Calculated properties

| Formula | Symmetry | System | Method | Strain component in the direction normal to (11-20) [%] |
|---|---|---|---|---|
| rhombohedral Ti3NbCo8 | R3m | -3% equibiaxial strain in (11-20) | DFT-PBEsol | 2.316 |